First-principles data

| Compound | System | Method | Remark | Internuclear distance r between the attacked phosphorus and the leaving oxygen [Å] | r(P_attacked–Br_molecule) [Å] | Distance between the attacking molecule's bromine and the transferring hydrogen [Å] | r(leaving O···transferred H) [Å] |
|---|---|---|---|---|---|---|---|
| BPSG with an atomic ratio B:P:Si = 3:2:14 (modeled as Si28B6P4O75) | reaction P-O + HBr → P-Br + H-O of one molecule with one P-O bond, at one 1.56 Å bond picked as typical, with the attacked P bonded to 4 O, and the leaving O to 1 P and 1 Si at an angle of 138° to the bond, at the transition state | r2SCAN+rVV10 | the glass is a bond-switching model | 1.91 | 2.61 | 2.01 | 1.01 |